Calculated properties

crystal  symmetry  case  functional  remark  result
adsorbate-free α-quartz SiO₂(0001) terminated by siloxane bridges  -  etch step (*O)SiF3 + H2O(g) → *OH + SiF3(OH)(g) (H2O breaking the last Si-O back bond; once the site has reacted with 3 HF), cell area 1.44 nm²  transition-state theory on HSE06-D3(BJ)//r2SCAN+rVV10  r2SCAN+rVV10 missed its lab check on barriers  log10 of the elementary-step rate per free surface site in s⁻¹ from the gas at p = 1 Torr and T = 25 °C -10.8; log10 of the elementary-step rate per free surface site in s⁻¹ from the gas at p = 1 Torr and T = 250 °C -5.3; log10 of the elementary-step rate per free surface site in s⁻¹ from the gas at p = 1 Torr and T = 600 °C -2.3; log₁₀ of the surface reaction rate constant k (s⁻¹) from the adsorbed state at 25 °C -8.8; log₁₀ of the surface reaction rate constant k (s⁻¹) from the adsorbed state at 250 °C 0.1; log₁₀ of the surface reaction rate constant k (s⁻¹) from the adsorbed state at 600 °C 4.9
zircon-type HfSiO₄  -  Al_Si-B_Si, charge -1, spin 1/2, about Cs symmetry, nucleus: O with 1 Al at 1.73 Å and 2 Hf at 2.04 to 2.15 Å, 2.77 Å from the atom with the most spin, mean of 2 alike  HSE06  -  principal component of A(¹⁷O) with the smallest absolute value 0.92 MHz; ¹⁷O principal hyperfine coupling constant (middle by magnitude) 1.08 MHz; ¹⁷O principal hyperfine coupling constant (largest in magnitude) -9.27 MHz; core-polarisation term of the isotropic ¹⁷O HFCC 2.61 MHz
the gas-phase abstraction AlH(CH3)2 + CF3 → AlH(CH2)(CH3) + CHF3  -  -  PW6B95-D3(BJ)//ωB97X-D3(BJ)  -  reaction enthalpy ΔH_r (298 K) -26.8 kJ/mol
O on N's site with added H near the interface of Si3N4 on the polar faces of GaN  -  in the GaN, 6.0 Å away from interface 2 with Si₃N₄, nitrogen face (000-1)  HSE06  one site in one model  net spin polarization N↑ − N↓ in charge state +2 0.00 μ_B
adsorbate-free Ta(110)  -  O atom (bonded to C; one of 2 alike) of intact adsorbed Mo(CO)6, at a coverage of 0.81/nm²  PBEsol ΔSCF on r2SCAN+rVV10 geometries  not checked against measurements; a charge-transfer final state, so the main line may lie higher  core-level shift (CLS) of O 1s, after addition of the surface's pre-adsorption work function, with respect to O bound to C in the free hexacarbonylmolybdenum(0) molecule -2.59 eV
gaseous W(PF3)4⁺  -  cation of: tetrakis(trifluorophosphine)tungsten  ωB97M-V//ωB97X-D3(BJ)  -  ground-state multiplicity 2
adsorbed AlCl on θ-CuAl₂(101) with mixed Al/Cu termination  -  -  detailed balance with unit sticking on r2SCAN+rVV10//rev-vdW-DF2  the same calculation in rev-vdW-DF2 missed its lab check on binding energies  log10 of the desorption rate constant in s⁻¹ at 200 °C -9.2; log10 of the desorption rate constant in s⁻¹ at 300 °C -4.9; log10 of the desorption rate constant in s⁻¹ at 400 °C -1.9
α-Ga2O3  R-3c  S on O's site  HSE06  a charge may not be stable  no-phonon line energy for electron trapping by the defect in charge state +5 3.20 eV; d_FC (electron capture, initial charge state +5) 1.25 eV; avg. phonon energy (e⁻ capture at q = +5) 76 meV; classical energy barrier to non-radiative electron capture by the defect in charge state +5 0.76 eV; peak emission energy E_em for electron capture at charge +5 (if radiative) 1.95 eV; full width at half maximum of the emission band at 300 K for electron capture at charge +5 0.76 eV
zinc-blende GaAs  -  Zn_Ga-V_As, charge +1, spin 1/2, about Cs symmetry, nucleus: Zn with 3 As at 2.39 Å, part of the defect, 4.26 Å from the atom with the most spin  PBEsol on HSE06 geometries  this charge is never the stable one  ⁶⁷Zn electric quadrupole coupling e²qQ/h 51.9 MHz; net spin within the atom's Voronoi cell 0.050 electrons
monoclinic HfO₂  -  Si_Hf-W_Hf, spin-polarized, total moment 2 μB at charge state 0 and 1 μB at charge state -1, not the lowest-energy structure but a metastable one at charge state 0  DD-r2SCAN  may be a broken-symmetry spin state  acceptor level (0/-) above E_v 4.05 eV; acceptor level (0/-) below E_c 2.53 eV
WSi₂  I4/mmm  stoichiometric compound  r2SCAN + transition-state theory with r2SCAN vibrations  this method missed its lab check on diffusion in compounds; a lower path may exist; uses lower magnetic states in which it wasn't relaxed; may not be converged with the cell's size  Arrhenius activation energy of the c-axis mass-transport diffusion coefficient of W (not the tracer coefficient) at 300 °C 8.88 eV; base-10 logarithm of the net-transport diffusion coefficient of tungsten along [001], as distinct from its tracer value, in cm²/s at 100 °C -117.8; base-10 logarithm of the net-transport diffusion coefficient of tungsten along [001], as distinct from its tracer value, in cm²/s at 300 °C -76.0; base-10 logarithm of the net-transport diffusion coefficient of tungsten along [001], as distinct from its tracer value, in cm²/s at 400 °C -64.4; frequency factor D_0 for net transport of tungsten along c, as distinct from tracer diffusion 100 cm²/s; activation volume for net-transport (non-tracer) diffusion of W along the c axis 1.40 atomic volumes
the reaction Si2H6* → 2 SiH3* on Si-terminated Mo3Si(110) precovered with 5.9 I per nm²  -  1.35 nm² cell  optB88-vdW//rev-vdW-DF2  the same calculation in rev-vdW-DF2 missed its lab check on clean surfaces' barriers; an adsorbed state may be short-lived; the layer rearranges into a higher form than its reference, and a lower one may exist  activation energy of the reverse reaction from the separately adsorbed products 0.88 eV
baddeleyite (ZrO₂)  -  C_O-Nb_Zr, charge 0, spin 1/2, on the O site with 4 Zr at a mean 2.21 Å, about C1 symmetry, nucleus: O with 3 Zr at 2.05 to 2.17 Å, 2.95 Å from the atom with the most spin  r2SCAN on HSE06 geometries  this charge is never the stable one  ¹⁷O nuclear quadrupole coupling e²Qq/h -0.51 MHz; net spin within the atom's Voronoi cell 0.024 electrons
Ir(CH2CHCHCH2)Cp adsorbed on Ir(100)  -  -  detailed balance with unit sticking on rev-vdW-DF2  this method missed its lab check on binding energies  log10 of the desorption rate constant in s⁻¹ at 200 °C 1.4; log10 of the desorption rate constant in s⁻¹ at 300 °C 4.1; log10 of the desorption rate constant in s⁻¹ at 400 °C 6.0
gas-phase dissociative ionization e⁻ + IrCp(NCMe) → Ir(NCMe) + Cp⁺ + 2 e⁻  -  NCMe: acetonitrile  r2SCAN-D4//ωB97X-D3(BJ)  not checked against measurements  E_th (thermochemical, 0 K) 12.91 eV
clean InN(10-10)  -  neutral Sb atom on N's site, 1.61 nm² cell  RPBE//r2SCAN+rVV10  r2SCAN+rVV10 missed its lab check  E(top layer) − E(layer 6) -3.67 eV; E_seg(6→2), negative = favourable -1.36 eV; layer-6-to-layer-4 segregation energy, negative values favour segregation -0.13 eV
amorphous In-Ga-Zn oxide (In:Ga:Zn = 5:1:3)  -  O atom (neighbours Ga at 1.80 Å (which has 4 O), In at 2.18 Å (6 O), In at 2.19 Å (6 O)), defect-free, quenched sample 6  LAK ΔSCF on r2SCAN geometries  not checked against measurements; a learned potential made the glass  oxygen 1s core-level binding energy minus its mean value in the film without defects 0.28 eV
gas-phase dissociative ionization e⁻ + BMe2(OCH2CF3) → BMe2 + OCH2CF3⁺ (rearranged) + 2 e⁻  -  -  CCSD(T)//ωB97X-D3(BJ)  not checked against measurements  E_th (thermochemical, 0 K) 13.77 eV
near-interface Si dangling bond backed by three O, SiO₂ on Si(001)  -  3.1 Å into the amorphous SiO2 from interface 1, total charge 0, reaction: Si• + HF → Si-F + H  r²SCAN  one path at one site in one model; the products have a lower arrangement; not checked against measurements  final-state energy relative to the isolated neutral dangling bond and gas-phase HF -1.20 eV
As on Si's site near the interface of SiO2 on Si0.75Ge0.25(001) strained to Si  -  1.2 Å into the amorphous SiO2 from interface 1, at a site bonded to 4 O, Fermi level at the VBM of Si0.75Ge0.25, against grey As and Si  HSE06  one site in one model; includes a wider rearrangement of the stack; the defect moves or rebonds away from this site; not checked against measurements  defect formation energy in charge state -1 5.82 eV
*HCHO → *HCO + *H on Mo(110) predosed with chlorine to 8.9 atoms nm⁻²  -  supercell area of 1.12 nm²  RPBE//rev-vdW-DF2  not checked against measurements; the layer rearranges into a higher form than its reference, and a lower one may exist  reaction energy with each species adsorbed separately 0.04 eV
reaction HfCp2Cl2* + H* → HfCpCl2* + CpH* on Hf/N-terminated HfN(100)  -  -  harmonic transition-state theory on r2SCAN+rVV10//rev-vdW-DF2  the same calculation in rev-vdW-DF2 missed its lab check on barriers; a lower minimum lies just before the saddle; only an estimate, as no saddle converged  log10(k_f/s⁻¹) at 200 °C, per site at unit coverages -0.2; log10(k_f/s⁻¹) at 300 °C, per site at unit coverages 1.9; log10(k_f/s⁻¹) at 400 °C, per site at unit coverages 3.4
third transition state in the aqueous oxidation of the Si-Ge bond of Si(GeH3)(OH)F-GeH3 (a cluster model of SiGe) by HO2⁻  -  3 further explicit waters, etchant at 1 mol/L, multistep oxidation; at this point: Ge-O forms, O-O breaks and H transfer  B3LYP-D4/C-PCM  -  Si–Ge distance to the leaving group 4.083 angstrom; absolute value of the imaginary frequency 524 1/cm
protolytic ligand exchange Ir(acac)(CO)₂ + HBr → IrBr(CO)₂ + Hacac in the gas phase  -  Hacac: acetylacetone (enol), acac: acetylacetonate  ωB97X-D3(BJ)  -  activation entropy at 298 K and 1 bar relative to the separated reactants on the singlet surface -146.3 J/(mol K); ΔZPVE from the separated reactants to the singlet TS 3.1 kJ/mol